Simulation summary

Ta4N5 (space group I4/m), Ni migration by the interstitial mechanism by optB86b-vdW on r²SCAN geometries (remark: not checked against measurements) → migration barrier (along [001]) 5.16 eV, upper bound on the migration barrier (in all three dimensions) 5.16 eV, solution energy at the highest saddle (against bulk Ni) 7.05 eV
Mo3Si (space group Pm-3n, cubic), Au diffusion via vacancies, substitutional on the Mo site, paired with V_Mo by optB86b-vdW on r²SCAN geometries (remark: not checked against measurements; an upper bound; activation energies built on it missed their lab check) → migration barrier (along [010]) 3.18 eV, upper bound on the migration barrier (in all three dimensions) 3.49 eV, top of the highest hop in which the guest moves (above the lowest guest-vacancy pair) 1.71 eV
Pd2Si (space group P-62m, hexagonal), Ir diffusion via vacancies, substitutional on the Pd site, paired with V_Pd by RPBE on r²SCAN geometries (remark: not checked against measurements; activation energies built on it missed their lab check) → migration barrier (along [001]) 1.35 eV, upper bound on the migration barrier (in all three dimensions) 1.58 eV, top of the highest hop in which the guest moves (above the lowest guest-vacancy pair) 1.35 eV
Nb4N3 (space group I4/mmm, tetragonal), vanadium diffusion via vacancies, substitutional on the Nb site, paired with V_Nb by r2SCAN (remark: not checked against measurements; activation energies built on it missed their lab check) → migration barrier (within the (001) plane) 3.36 eV, upper bound on the migration barrier (in all three dimensions) 4.26 eV, top of the highest hop in which the guest moves (above the lowest guest-vacancy pair) 2.97 eV
cubic BAs, interstitial Ta (Ta_i) diffusion, path: the lowest for long-range travel, charge +1 by PBEsol (remark: not checked against measurements) → migration barrier 2.98 eV, migration volume (positive if pressure raises the barrier) 2.3 Å³, slope of the migration barrier with tensile biaxial strain in the (001) plane (minimum over orientations) -118 meV/%, slope of the migration barrier with tensile biaxial strain in the (001) plane (maximum over orientations) 116 meV/%, slope of the migration barrier with tensile strain under uniaxial stress along [110] (minimum over orientations) -123 meV/%, slope of the migration barrier with tensile strain under uniaxial stress along [110] (maximum over orientations) 80 meV/%
NiAl (space group Pm-3m, cubic), Re diffusion via vacancies, substitutional on the Ni site, paired with V_Ni by RPBE on r²SCAN geometries (remark: not checked against measurements; activation energies built on it missed their lab check) → migration barrier (in all three dimensions) 3.34 eV, top of the highest hop in which the guest moves (above the lowest guest-vacancy pair) 3.34 eV
RuSi (space group Pm-3m, cubic), interstitial Pt (Pt_i) diffusion by r2SCAN (remark: not checked against measurements) → migration barrier (in all three dimensions) 0.56 eV, solution energy at the highest saddle (against bulk Pt) 8.38 eV, energy of the true interstitial above the lowest form, where it takes a host atom's site 0.32 eV, migration barrier as a true interstitial, never resting on a host atom's site 0.24 eV
diffusion of the pair of substitutional Zn and a vacancy on Al sites along the Σ3 (112)[1-10] symmetric tilt grain boundary in L12 Al3Sc by RPBE (remark: not checked against measurements) → migration barrier (along [1-10]) 0.96 eV, migration barrier (along [11-1]) 0.85 eV, migration barrier in the easiest direction minus the bulk's -0.08 eV, migration barrier in the easiest direction minus the bulk's, plus the segregation energy -0.31 eV
Ti2CN (space group I4_1/amd, tetragonal), Pd diffusion via vacancies, ordered-alloy cell, substitutional defect at Ti as a complex with a Ti monovacancy by optB86b-vdW on r²SCAN geometries (remark: not checked against measurements; activation energies built on it missed their lab check) → migration barrier (in all three dimensions) 3.75 eV, top of the highest hop in which the guest moves (above the lowest guest-vacancy pair) 1.66 eV
vacancy diffusion on the O sublattice along the (-101) twin boundary of monoclinic HfO2, defect charge state 0 by HSE06 (remark: the same calculation in r2SCAN missed its lab check) → migration barrier (along [-10-1]) 1.98 eV
Ti5Si3 (space group P6_3/mcm, hexagonal), Hf diffusion via vacancies, substitutional on the Ti site, paired with V_Ti by RPBE on r²SCAN geometries (remark: not checked against measurements; a structure wasn't relaxed in its final electronic state; activation energies built on it missed their lab check) → migration barrier (along [001]) 2.73 eV, upper bound on the migration barrier (in all three dimensions) 3.46 eV, top of the highest hop in which the guest moves (above the lowest guest-vacancy pair) 2.69 eV
NbSi2 (space group P6_222, hexagonal), Mg diffusion via vacancies, substitutional on the Si site, paired with V_Si by PBEsol on r²SCAN geometries (remark: not checked against measurements; activation energies built on it missed their lab check) → migration barrier (along [001]) 0.95 eV, upper bound on the migration barrier (in all three dimensions) 1.33 eV, top of the highest hop in which the guest moves (above the lowest guest-vacancy pair) 0.37 eV
diffusion of the interstitial B along the coincidence interface of RuAl(110) with Ti-terminated TiN(111), surface cell ratio 13:21, misorientation 11.3°, ε1 = 1.7% and ε2 = -1.2% in TiN by r2SCAN (remark: this method missed its lab check; an idealized interface) → migration barrier (along [001]) 2.04 eV, migration barrier (along [1-10]) 2.04 eV, migration barrier in the easiest direction minus the bulk's 0.67 eV, migration barrier in the easiest direction minus the bulk's, plus the segregation energy -0.38 eV
hexagonal La2O3 (space group P-3m1), Pd migration by the interstitial mechanism, path: the lowest for long-range travel within one plane, charge +2 by r2SCAN (remark: not checked against measurements) → migration barrier 1.74 eV
diffusion of the pair of substitutional Si and a vacancy on Al sites along the (101)[010] symmetric tilt grain boundary in θ-CuAl2 by RPBE (remark: not checked against measurements; a lower structure of the clean boundary exists) → migration barrier (along [010]) 0.74 eV, migration barrier (along [-101]) 0.74 eV, migration barrier in the easiest direction minus the bulk's 0.03 eV, migration barrier in the easiest direction minus the bulk's, plus the segregation energy -0.47 eV
Ir (space group Fm-3m), Sb migration by the vacancy mechanism, on Ir's site, paired with a vacancy of Ir by RPBE on r²SCAN geometries (remark: not checked against measurements) → migration barrier (in all three dimensions) 2.50 eV, top of the highest hop in which the guest moves (above the lowest guest-vacancy pair) 0.69 eV, solute-vacancy binding energy (positive if they attract) 0.58 eV
zircon (ZrSiO4), interstitial Ta (Ta_i) diffusion, path: the lowest for long-range travel along one line, charge +2 by HSE06 (remark: not checked against measurements) → migration barrier 0.30 eV, migration volume (positive if pressure raises the barrier) 1.2 Å³
NbN (space group P-6m2, hexagonal), Zn diffusion via vacancies, substitutional on the N site, paired with V_N by optB86b-vdW on r²SCAN geometries (remark: not checked against measurements; activation energies built on it missed their lab check) → migration barrier (within the (001) plane) 2.82 eV, upper bound on the migration barrier (in all three dimensions) 5.23 eV, top of the highest hop in which the guest moves (above the lowest guest-vacancy pair) 0.93 eV
diffusion of the interstitial C in bulk RhAl by r2SCAN (remark: this method missed its lab check) → migration barrier 0.56 eV
baddeleyite (ZrO2), interstitial Fe (Fe_i) diffusion, path: the lowest for long-range travel within one plane, charge 0 by PBEsol (remark: not checked against measurements) → migration barrier 2.22 eV, migration volume (positive if pressure raises the barrier) 6.6 Å³
Ni2Al3 (space group P-3m1, trigonal), Ag diffusion via vacancies, substitutional on the Al site, paired with V_Al by RPBE on r²SCAN geometries (remark: not checked against measurements; an upper bound; activation energies built on it missed their lab check) → migration barrier (within the (001) plane) 0.87 eV, upper bound on the migration barrier (in all three dimensions) 1.53 eV, top of the highest hop in which the guest moves (above the lowest guest-vacancy pair) 0.73 eV
the Si adatom on Mo/Si-terminated C11b MoSi2(103), ideal cut by RPBE (remark: the same calculation in r2SCAN missed its lab check on pure metals' adatoms; this ideal face wouldn't be stable in equilibrium) → migration barrier (along [010]) 0.52 eV, migration barrier counted from the lowest metastable state on its path (along [010]) 0.28 eV, migration barrier (across [010]) 0.91 eV
NbC (space group Fm-3m, cubic), Ge diffusion via vacancies, substitutional on the C site, paired with V_C by RPBE on r²SCAN geometries (remark: not checked against measurements; the ideal crystal is unstable in this method; activation energies built on it missed their lab check) → migration barrier (in all three dimensions) 3.03 eV, top of the highest hop in which the guest moves (above the lowest guest-vacancy pair) 3.03 eV
diffusion of the pair of substitutional Mg and a vacancy on Si sites in bulk fluorite NiSi2 by r2SCAN (remark: not checked against measurements) → migration barrier 1.38 eV
TiB2 (space group P6/mmm, hexagonal), vanadium diffusion via vacancies, substitutional on the Ti site, paired with V_Ti by RPBE on r²SCAN geometries (remark: not checked against measurements; activation energies built on it missed their lab check) → migration barrier (within the (001) plane) 5.87 eV, upper bound on the migration barrier (in all three dimensions) 8.37 eV, top of the highest hop in which the guest moves (above the lowest guest-vacancy pair) 5.87 eV
VN (space group P-6m2), Re migration by the interstitial mechanism by r2SCAN (remark: not checked against measurements; a lower path may be missing) → migration barrier (in all three dimensions) 2.36 eV, solution energy at the highest saddle (against bulk Re) 14.09 eV
Ni2Si (space group Pnma, orthorhombic), W diffusion via vacancies, substitutional on the Ni site, paired with a Ni vacancy, b < a < c setting by PBEsol on r²SCAN geometries (remark: not checked against measurements; activation energies built on it missed their lab check) → migration barrier (along [010]) 1.83 eV, upper bound on the migration barrier (in all three dimensions) 2.34 eV, top of the highest hop in which the guest moves (above the lowest guest-vacancy pair) 1.68 eV
Os (space group P63/mmc), Hf migration by the vacancy mechanism, on Os's site, paired with a vacancy of Os by PBEsol on r²SCAN geometries (remark: not checked against measurements) → migration barrier (within the (001) plane) 3.20 eV, upper bound on the migration barrier (in all three dimensions) 3.33 eV, top of the highest hop in which the guest moves (above the lowest guest-vacancy pair) 1.60 eV, solute-vacancy binding energy (positive if they attract) 0.40 eV
HfC (space group Fm-3m, cubic), interstitial Fe (Fe_i) diffusion by optB86b-vdW on r²SCAN geometries (remark: not checked against measurements) → migration barrier (in all three dimensions) 0.97 eV, solution energy at the highest saddle (against bulk Fe) 7.10 eV
ZrSi2 (space group Cmcm), Cr migration by the interstitial mechanism, axes c < a < b by r2SCAN (remark: not checked against measurements) → migration barrier (within the (010) plane) 3.30 eV, upper bound on the migration barrier (in all three dimensions) 5.81 eV, solution energy at the highest saddle (against bulk Cr) 3.87 eV
diffusion of the interstitial H in bulk fluorite CoSi2 by PBEsol (remark: not checked against measurements) → migration barrier 0.30 eV
Ta4N3 (space group I4/mmm, tetragonal), interstitial Os (Os_i) diffusion, vacancy-ordered B1 superstructure by optB86b-vdW on r²SCAN geometries (remark: not checked against measurements) → migration barrier (within the (001) plane) 3.04 eV, upper bound on the migration barrier (in all three dimensions) 3.80 eV, solution energy at the highest saddle (against bulk Os) 9.82 eV